Calculations on an ordered alloy with S on 1 of 8 P sites in InP (space group F-43m) (neutral In8P7S cell of symmetry F-43m, in shear on (111) along [11-2], other stresses relaxed) with HSE06 on r²SCAN geometries (remark: not checked against measurements; a rough estimate, from a coarse k-mesh; another distortion may set in much earlier; earlier instabilities weren't tested) yield a τ_ideal (est. at r2SCAN γ_peak) of 3.37 GPa.
Calculations on an ordered alloy with Y on 1 of 6 Al sites in AlN (space group P63mc) (wurtzite phase, neutral Al5YN6 cell with P31m symmetry, sheared on the (10-10) plane in the [-12-10] direction, all other stresses relaxed to zero) with r2SCAN meta-GGA (remark: not checked against measurements; earlier instabilities weren't tested) yield an ideal shear strength (ISS) taken as the first peak in true stress of 15.9 GPa, an engineering shear strain γ at the ideal shear strength of 28 % and a change in ideal shear strength relative to the pure host of -20.4 %.
Calculations on WSi2 (space group I4/mmm) (C11b structure, in shear on (013) along [100], other stresses relaxed) with RPBE (remark: the same calculation in r2SCAN missed its lab check) yield an ideal shear strength (ISS) taken as the first peak in true stress of 26.1 GPa.
With r2SCAN meta-GGA, we obtain for Pt (space group Fm-3m) ((110)[001] shear loading, all other σij = 0) (remark: this method missed its lab check; a lower, probably false magnetic state was set aside; sensitive to the electronic smearing; in r2SCAN an instability sets in before the peak) an ideal shear strength (ISS) taken as the first peak in true stress of 5.06 GPa and a ratio of ideal shear strength to shear modulus of 0.098.
Calculations on Rh (space group Fm-3m) ((001)[100] shear loading, all other σij = 0) with RPBE (remark: the same calculation in r2SCAN missed its lab check) yield an ideal shear strength (ISS) taken as the first peak in true stress of 16.7 GPa.
Calculations on LiO3Ta (space group R3c) (structure type LiNbO3, shear plane (0001), shear direction [2-1-10], other σij = 0) with r2SCAN meta-GGA (remark: this method missed its lab check) yield an ideal shear strength (ISS) taken as the first peak in true stress of 9.67 GPa and a ratio of ideal shear strength to shear modulus of 0.097.
With HSE06 on r²SCAN geometries, we obtain for an ordered alloy with Be on 1 of 8 Ga sites in AsGa (space group F-43m) (neutral Ga7BeAs8 supercell, space group F-43m, (111)[11-2] shear, all other stress components relaxed) (remark: not checked against measurements; a rough estimate, from a coarse k-mesh; earlier instabilities weren't tested) a τ_ideal (est. at r2SCAN γ_peak) of 6.62 GPa.
With r2SCAN meta-GGA, we obtain for NTa (space group P-6m2) (WC-type phase, hydrostatically compressed to 4 GPa, then sheared along [1-100] on (0001), other stresses kept at their preload values, stress and strain measured from the preloaded state) (remark: not checked against measurements) an ideal shear strength (ISS) taken as the first peak in true stress of 30.4 GPa and an engineering shear strain γ at the ideal shear strength of 16.1 %.
Calculations on Al2O3 (space group R-3c) (corundum structure, (01-12)[01-1-1] shear, all other stress components relaxed) with r2SCAN meta-GGA (remark: this method missed its lab check) yield an ideal shear strength (ISS) taken as the first peak in true stress of 38.9 GPa and a ratio of ideal shear strength to shear modulus of 0.201.
Calculations on CSi (space group P63mc) (4H phase, sheared along [-12-10] on (10-11), remaining stresses zero) with DFT (PBEsol) (remark: the same calculation in r2SCAN missed its lab check) yield an ideal shear strength (ISS) taken as the first peak in true stress of 34.1 GPa.
Calculations on N4Si3 (space group P63/m) (β-Si3N4 structure, (10-10)[-12-10] shear, other stress components relaxed) with DFT (PBEsol) (remark: the same calculation in r2SCAN missed its lab check; the crystal gives way abruptly) yield an ideal shear strength (ISS) taken as the first peak in true stress of 23.7 GPa.
Calculations on HfO2 (space group P21/c) (monoclinic baddeleyite phase, a < b < c, β = 100°, sheared on the (011) plane in the [-100] direction, other stresses relaxed to zero) with DFT (PBEsol) (remark: the same calculation in r2SCAN missed its lab check; the functionals may not fail in the same way) yield an ideal shear strength (ISS) taken as the first peak in true stress of 16.8 GPa.
Calculations on ZnO (space group P63mc) (wurtzite structure, in shear on (11-22) along [-1-123], other stresses relaxed) with RPBE (remark: the same calculation in r2SCAN missed its lab check) yield an ideal shear strength (ISS) taken as the first peak in true stress of 7.84 GPa.
With RPBE, we obtain for LiNbO3 (space group R3c) (LiNbO3-type structure, in shear on (0001) along [1-100], other stresses relaxed) (remark: the same calculation in r2SCAN missed its lab check) an ideal shear strength (ISS) taken as the first peak in true stress of 2.30 GPa.
With RPBE, we obtain for an ordered alloy with Pb on 1 of 16 Si sites in Si (space group Fd-3m) (neutral Si15Pb supercell, space group F-43m, (111)[11-2] shear, all other stress components relaxed) (remark: not checked against measurements; earlier instabilities weren't tested) an ideal shear strength (ISS) taken as the first peak in true stress of 6.30 GPa, an engineering shear strain γ at the ideal shear strength of 28 % and a change in ideal shear strength relative to the pure host of -19.3 %.
Calculations on BN (space group F-43m) (in shear on (111) along [-1-12], other stresses relaxed) with HSE06 on r²SCAN geometries (remark: the same calculation in r2SCAN missed its lab check) yield a τ_ideal (est. at r2SCAN γ_peak) of 102.0 GPa.
With HSE06 on r²SCAN geometries, we obtain for GaN (space group P63mc) (wurtzite, (10-11)[-12-10] shear, all other stress components relaxed) (remark: the same calculation in r2SCAN missed its lab check) a τ_ideal (est. at r2SCAN γ_peak) of 24.4 GPa.
With RPBE, we obtain for C (space group Fd-3m) ((111)[11-2] shear at a constant hydrostatic pressure of 4 GPa, other stress components relaxed, stress and strain relative to the hydrostatic state) (remark: not checked against measurements) an ideal shear strength (ISS) taken as the first peak in true stress of 90.7 GPa and an engineering shear strain γ at the ideal shear strength of 31.5 %.
Calculations on Ge (space group Fd-3m) ((001)[100] shear loading, all other σij = 0) with HSE06 on r²SCAN geometries (remark: the same calculation in r2SCAN missed its lab check; a rough estimate, from a coarse k-mesh) yield a τ_ideal (est. at r2SCAN γ_peak) of 10.7 GPa.
With RPBE, we obtain for Ir (space group Fm-3m) ((111)[-1-12] shear loading, all other σij = 0) (remark: the same calculation in r2SCAN missed its lab check; in r2SCAN an instability sets in before the peak) an ideal shear strength (ISS) taken as the first peak in true stress of 26.8 GPa.
With DFT (PBEsol), we obtain for W (space group Im-3m) (under a constant hydrostatic pressure of 8 GPa, in shear on (112) along [-1-11], other stresses relaxed, stress and strain counted from the hydrostatic state) (remark: not checked against measurements) an ideal shear strength (ISS) taken as the first peak in true stress of 19.5 GPa and an engineering shear strain γ at the ideal shear strength of 17.5 %.
With r2SCAN meta-GGA, we obtain for ZrB2 (space group P6/mmm) (AlB2-type structure, in shear on (0001) along [2-1-10], other stresses relaxed) (remark: this method missed its lab check; in r2SCAN an instability sets in before the peak) an ideal shear strength (ISS) taken as the first peak in true stress of 42.6 GPa and a ratio of ideal shear strength to shear modulus of 0.166.
With DFT (PBEsol), we obtain for AlRu (space group Pm-3m) ((112)[-1-11] shear loading, all other σij = 0) (remark: the same calculation in r2SCAN missed its lab check; in r2SCAN an instability sets in before the peak) an ideal shear strength (ISS) taken as the first peak in true stress of 16.2 GPa.
With RPBE, we obtain for CdTe (space group F-43m) (in shear on (111) along [1-10], other stresses relaxed) (remark: the same calculation in r2SCAN missed its lab check) an ideal shear strength (ISS) taken as the first peak in true stress of 2.29 GPa.
Calculations on Nb (space group Im-3m) (in shear on (001) along [100], other stresses relaxed) with r2SCAN meta-GGA (remark: this method missed its lab check; the structure may change to another form before the highest stress; the crystal gives way abruptly) yield an ideal shear strength (ISS) taken as the first peak in true stress of 13.0 GPa.